Computed values

According to rev-vdW-DF2, SiCl3 adsorbed on Si-terminated tetragonal MoSi2(112) precovered with 3.2 CH per nm² (periodic surface cell of 1.24 square nanometres) has a d<sub>min</sub>(Si_ads-Si_surf) of 2.35 Å and a max. Cl-Si bond length (adsorbate) of 2.08 Å.